DFT results

formula  space group  case  functional  remark  result
ferroelectric Pca21-phase Hf₀.₅Zr₀.₅O₂ with uncompensated V_O (1.56% of O sites)  -  (001) film, +2% biaxial strain, one Hf₁₆Zr₁₆O₆₃ SQS  LDA  not checked against measurements  lattice constant a 5.301 angstrom; unit-cell parameter b 5.097 angstrom; c lattice parameter 4.936 angstrom
gas-phase reaction PH3 → PH2 + H  -  -  a collision-limit estimate on ωB97M-V//PBE0-D3(BJ)  not checked against measurements  maximum possible log10 k∞ at 200 °C, k∞ in s⁻¹ -21.5; maximum possible log10 k∞ at 300 °C, k∞ in s⁻¹ -14.8; maximum possible log10 k∞ at 400 °C, k∞ in s⁻¹ -10.1
MoO₂(CH₃)Cl* dissociation into MoO₂Cl* and CH₃* on Mo(111)  -  -  harmonic transition-state theory on RPBE//rev-vdW-DF2  -  log10 k_fwd (s⁻¹) at 200 °C 12.7; log10 k_fwd (s⁻¹) at 300 °C 12.7; log10 k_fwd (s⁻¹) at 400 °C 12.7; log10 kb (s⁻¹ per site, unit coverages) at 300 °C 8.9
oxygen interstitial (O_i) in amorphous In-Zn oxide with In:Zn = 1:5  -  Q = -1, O coordination: 1 × Zn at 1.92 Å, 2 × In at 2.14, 2.16 Å  r2SCAN  a learned potential made the glass; a lower form of another sort isn't counted  QTAIM charge of that O atom -0.98 e
Rh  Fm-3m  Mo migration by the vacancy mechanism, on Rh's site, paired with a vacancy of Rh  PBEsol on r2SCAN geometries  the same calculation in r2SCAN missed its lab check on differences between solutes; a lower, disordered structure isn't counted  intrinsic diffusion activation energy (equilibrium vacancies) 4.33 eV; diffusion activation energy at constant vacancy concentration 2.16 eV
cubic zinc telluride  -  hydrogen interstitial (Hᵢ), atoms exchanged with reservoirs of the pure elements  HSE06  not checked against measurements  formation energy with the Fermi level at midgap 1.66 eV; preferred defect charge q with the electron chemical potential at mid-gap -1 e; defect formation energy at the valence band maximum (q = +1) 0.62 eV; defect formation energy at the valence band maximum (q = -1) 2.82 eV
dissociative electron attachment to gas-phase OsO₂F yielding OsOF⁻ + O  -  -  CCSD(T)//ωB97X-D3(BJ)  not checked against measurements; some of this molecule's thresholds have a large triples correction  thermochemical reaction threshold ΔE(0 K) 3.19 eV
Ga(acac)3 adsorbed on α-cristobalite SiO2(101) with 4.9 single silanols per nm²  -  coverage 0.61 per nm², intact  RPBE-D3//r2SCAN+rVV10  the same calculation in r2SCAN+rVV10 missed its lab check  ΔE_ads (negative means binding) -1.18 eV
beta-Si₃N₄ (0001) with 6.0 OH and 6.0 NH groups per nm²  -  bis(cyclopentadienyl)dimethylhafnium adsorbed, 1.50 nm² supercell  rev-vdW-DF2//r2SCAN+rVV10  not checked against measurements; the slab has a lower form  energy change on adsorption of the intact molecule (negative if bound) -0.58 eV
Si–O bond cleavage in Si(OH)₃-OSiH₃ (a cluster model of SiO₂) by F⁻ in aqueous solution  -  1 M etchant, 3 more waters treated explicitly, associative channel  PBE0-D3(BJ)/SMD//B3LYP-D4  this method missed its lab check; the change with temperature is unreliable  decadic logarithm of the Eyring–Polanyi rate per bond in s⁻¹ at 80 °C with etchant at 1 mol dm⁻³ 2.5
Ru(C2H5)Cp(CO) adsorbed on Ru(10-15)  -  -  optB88-vdW//rev-vdW-DF2  the same calculation in rev-vdW-DF2 missed its lab check  formation energy ΔEf with respect to solid ruthenium and gaseous CH₄, H₂O and H₂ 5.41 eV
reaction 3 Mo(s) + HCOOH(g) → Mo2C(s) + MoO2(s) + H2(g)  -  -  r2SCAN+rVV10//rev-vdW-DF2  not checked against measurements  electronic contribution to the reaction energy -3.05 eV; Gibbs free energy of reaction at 200 °C and 1 bar partial pressure of each gas -2.89 eV; Gibbs free energy of reaction at 300 °C and 1 bar partial pressure of each gas -2.81 eV; Gibbs free energy of reaction at 400 °C and 1 bar partial pressure of each gas -2.74 eV